Calculated properties

Task: estimate the SevenNet-l3i5+D3(BJ) (machine-learned potential) result for rhombohedral In5N2P2Sb in R3m (P = 3 GPa).
Answer: cell volume per atom 21.5 A^3/atom

Q: What does HSE06+D3 give for orthorhombic AlSeCl in Pmmn (P = 2 GPa)?
A: The cell volume per atom is 20.5 A^3/atom.

Task: estimate the rev-vdW-DF2 result for HfNbSnS6 in Cm.
Answer: cell volume per atom 21.6 A^3/atom

Task: estimate the PBEsol result for TiMn2Fe5 in I4/mmm (remark: doubtful).
Answer: cell volume per atom 10.9 A^3/atom